## γ-WO3, -2.4% biaxial strain in the (100) plane
DFT-PBEsol results
E_strain: 5.516 meV per atom
avg. in-plane stress (+ = tension): -2.413 GPa

## Hg2Zn5S6Te (R3m), +1% biaxial strain in the (0001) plane
Stillinger-Weber (force field) results
E_strain: 2.372 meV per atom
avg. in-plane stress (+ = tension): 1.662 GPa

## sinoite (Si2N2O), +2.4% biaxial strain in the (001) plane
DFT-PBE results
E_strain: 14.47 meV per atom
avg. in-plane stress (+ = tension): 8.261 GPa

## ZrPtSi (Pnma), +0.75% shear strain between [100] and [001]
PET-OMat-S (machine-learned potential) results
E_strain: 0.287 meV per atom
shearing stress: 0.738 GPa

## spinel ZnIn2O4 (Fd-3m), -1% biaxial strain in the (001) plane
DFT-PBE results
E_strain: 1.738 meV per atom
avg. in-plane stress (+ = tension): -1.919 GPa

## Sr2HfTiO6 (Pmm2), +4.5% shear strain between [010] and [100]
PET-MAD-S 1.6 (machine-learned potential) results
E_strain: 7.681 meV per atom
shearing stress: 4.200 GPa

## rock-salt AgCl (Fm-3m), +3% biaxial strain in the (110) plane, other dimensions held
DFT-PBE results
E_strain: 9.414 meV per atom
avg. in-plane stress (+ = tension): 2.261 GPa

## ScSnGeSbSe5 (P3m1), -1% biaxial strain in the (0001) plane
DFT-r2SCAN results
remark: doubtful: it includes the strain energy of another functional's geometry
E_strain: -2.693 meV per atom